We ran r2SCAN+D4 on TiO(C2O4) [Imm2] and found that its cell volume per atom is 12.8 Å^3/atom.

We ran HSE06 on Y3InSb4O16 [P2] and found that its calculated band gap in the presence of spin-orbit coupling is 3.63 eV, its crystallographic density Dx is 5.99 g/cc and its energy above the convex hull of competing phases is 115 meV/atom.

When yttrium scandium rhodium boride (YScRh2B4) [Pmn21] is calculated with PBE, the crystallographic density Dx is 6.60 g/cc, the energy above the convex hull of competing phases is 22 meV/atom, the cohesive energy per atom is 6.34 eV atom⁻¹ and the DOS(EF) is 0.13 per eV per atom.

When lanthanum magnesium iodide (LaMg2I7) [Cmcm] is calculated with a calculation of effective masses (r2SCAN on HSE06+D3's structure, without spin-orbit coupling), the average effective mass of holes is 1.08 m0, the DOS effective mass of electrons mde is 1.78 m0, the electron effective mass in the lightest direction is 0.66 m0, the energy separation to the next conduction band at the CBM is 0.01 eV, the valence-band DOS effective mass is 1.87 m0 and the minimum eigenvalue of the hole effective-mass tensor is 0.47 m0.